First-principles data

BaSrCaMoO6 (space group F-43m) | DFT (PBE) | E_mix (ref. Ba2CaMoO6 and Sr2CaMoO6, both Fm-3m): 2.460 meV atom⁻¹